Computed values

Task: estimate the a search for hops corrected in HSE06 (with a learned potential, which alone relaxed some or all structures) result for Cd3BeTe4 (space group P-43m) (ion: Cd, by: vacancy, directions: 1).
Answer: migration barrier for Cd by vacancies along the easiest path, by HSE06 0.96 eV